compound, symmetry, system, method, result
BaO₆SbV, "P3̄1c, #163", -, r²SCAN, zz component of the O electric-field-gradient tensor in its principal axis system 5.27 ×10²¹ V/m²; O quadrupolar asymmetry parameter η_Q 0.35; magnitude of the O quadrupole coupling constant 3.26 MHz; highest-frequency O NQR line 0.955 MHz
Nb₃V₂W₂, "C2/m, #12", -, r²SCAN, volume 16.1 Å3/atom
Zr6MnAu, I4/mmm, -, r²SCAN, N(E_F) including spin-orbit coupling 0.96 per eV per atom
Ba4UTi3O12, I4/mmm, -, r2SCAN+U, m_n* parallel to the (001) plane 2.4 m_e; electron effective mass along [001] 0.89 m_e
LaNbY, "P4/nmm, #129", -, r²SCAN, yttrium site moment 0.20 μ_B
Au₄BrCs₅, "Immm, #71", -, r²SCAN, average QTAIM atomic volume of Cs 41.3 Å^3; average QTAIM atomic volume of Au 53.0 Å^3; average QTAIM atomic volume of Br 49.5 Å^3
Ni4Cu3Ge, Pmma, -, r²SCAN, minimum Ni–Cu interatomic distance 2.43 angstrom; minimum Ni–Ge interatomic distance 2.46 angstrom
HfMn₄P₂, "P4₂/mnm, #136", -, r²SCAN, magnitude of the Mn quadrupole coupling constant 26.2 MHz; highest-frequency Mn NQR line 7.83 MHz; zz component of the P electric-field-gradient tensor in its principal axis system 2.20 ×10²¹ V/m²; P quadrupolar asymmetry parameter η_Q 0.35
CrS₄Y₂, "Pca2₁, #29", -, r²SCAN, electron effective mass along b 0.37 m_e; effective electron mass in the a direction 1.1 m_e; electron effective mass along [001] 1.2 m_e
AsHg₃O₄, "P2₁/c, #14", -, r²SCAN, average QTAIM atomic volume of Hg 24.2 Å^3; average QTAIM atomic volume of As 7.9 Å^3; average QTAIM atomic volume of O 14.8 Å^3
GaZn₅, "P6̄2m, #189", -, r²SCAN, bandwidth of hyperbolic dispersion 0.00 eV; absorptive part ε_2 of the interband dielectric function averaged from 800 to 2500 nm 35
PdPt₂Sn₆, "P3̄m1, #164", 119Sn Mössbauer spectrum, r²SCAN, average isomer shift relative to CaSnO₃ or SnO₂ 2.12 mm/s